Calculated properties

When neutral v(Ag) in AgMoPt2 (P4/mmm) (32 atoms per supercell, pure elements as reference) is calculated with r2SCAN, the E_f is 1.1 eV. We ran rVV10 on S(Te) (site 2 of 5) in Pt4Se5Te5Ti (P3m1) (1 of 15 replaced) and found that its ΔE_sub is -0.2 eV. When Hg2MgSe3 (Imm2) is calculated with r2SCAN+SOC, the harmonic average of the effective mass of holes over crystal directions is 0.139 m0. When a nanosheet of Te6TiZr2 is calculated with r2SCAN+SOC, the electron work function is 5.0 eV. When Sb(Te) (site 6 of 6) in Bi3InTe6 (Cm) (1 of 18 replaced) is calculated with rVV10, the unit-cell edge length a is 7.773 Å, the unit-cell edge length b is 4.518 Å, the c is 20.24 Å, the ⟨d⟩ from the doped site to its 3 NNs is 2.913 Å and the relative change in mean atomic volume is -0.034 %. We ran optB88-vdW on Ni(Ta) in Ta (tantalum metal) (Im-3m) (1 of 32 replaced) (remark: doubtful: it includes the strain energy of another functional's geometry) and found that its ΔE_sub is 0.1 eV. When Ni2Pu2Sn (P4/mbm) is calculated with LDA+SOC (remark: not the ground state), the DOS within ~0.2 eV of EF is 2.708 states/eV per atom, the highest spin magnetic moment among all atomic sites is 4.263 Bohr magnetons and the maximum absolute site-resolved orbital moment m_orb is 2.535 Bohr magnetons. We ran r2SCAN on the (100) surface of SrMnSi (P4/nmm) (3.9 Å film) and found that its DOS within ~0.2 eV of EF is 0.642 states/eV per atom, its spin polarization near the Fermi level is -25.34 % and its highest spin magnetic moment among all atomic sites is 3.170 Bohr magnetons. We ran LDA on YCu2Si2 (I4/mmm) (remark: doubtful: it includes the strain energy of another functional's geometry) and found that its ΔHf is -0.7 eV atom⁻¹. We ran r2SCAN+D3(BJ)-ATM on a (010) slab of Ag2SrTe2 (C2/c) (8.8 Å slab) and found that its valence band maximum below the vacuum level is 3.9 eV. When a thin film exposing the (001) face of Co6FeNi2 (ca. 10 Å thick, in the ordered crystal's own setting, outermost Co sites occupied by Pd) is calculated with LDA, the electron work function is 5.1 eV. When neutral La(Ba) in BaF5La (C2/c) (28 atoms per supercell, pure elements as reference) is calculated with optB88-vdW (remark: doubtful: it includes the strain energy of another functional's geometry), the E_f is 2.1 eV. We ran PBEsol on HfMoO6Zr (P1) and found that its net magnetization is 0.2 μB/atom. When Al5P2As3 (Imm2) is calculated with PBEsol, the harmonic average of the effective mass of holes over crystal directions is 0.395 m0. When BeCuGaSe3 (Cm) is calculated with PBEsol, the shear modulus (VRH average) is 35.47 GPa, the Hill-averaged Young's modulus is 91.71 GPa, the ν_VRH is 0.293, the polycrystalline longitudinal elastic wave velocity vl is 4.806 km/s and the S-wave velocity of the polycrystalline material is 2.601 km/s. We ran LDA on B(Ge) in orthorhombic perovskite zinc metagermanate (12.5% B substitution) and found that its net μ_spin per cell is 1 Bohr magnetons and its highest spin magnetic moment among all atomic sites is 0.522 Bohr magnetons. We ran PBEsol+DMFT on Ca(La) (20-fold site) in BCo4La (P6/mmm) (1 of 6 replaced) and found that its largest lasting magnetic moment of any d shell in the paramagnetic regime is 1.263 Bohr magnetons and its largest instantaneous d-shell magnetic moment is 1.738 Bohr magnetons. We ran rVV10 on a sheet of MnC2O6 (R-3) (2 layers) and found that its conduction band minimum below the vacuum level is 6.2 eV. We ran HSE06 on the (100) surface of Cs2N3Br (P4/mbm) (12.5 Å film) and found that its conduction band minimum below the vacuum level is 0.9 eV. We ran r2SCAN on a (010) slab of CaRb2Se4Sn2 (C2/m) (8.3 Å slab) and found that its surface formation energy is 0.3 J/m2. We ran vdW-DF-cx on neutral v(Ca) in Ca2HfIr3 (P6_3/mmc) (supercell of 36 atoms) and found that its DOS within ~0.4 eV of EF is 0.607 states/eV per atom. When Ba2OS5Sn2 (I4/mmm) is calculated with r2SCAN (remark: doubtful: the cell and its end members may not have kept one structure), the mixing energy relative to BaSnO3 and BaSnS3 in the Pm-3m structure is 42.70 meV per atom. We ran r2SCAN+rVV10 on Ge substituting for Ta in Ta2Co (I4/mcm) (1 in 16) and found that its DOS within ~0.4 eV of EF is 0.855 states/eV per atom. When Ta2Co3 (Fdd2) is calculated with r2SCAN, the ΔHf is -0.1 eV atom⁻¹.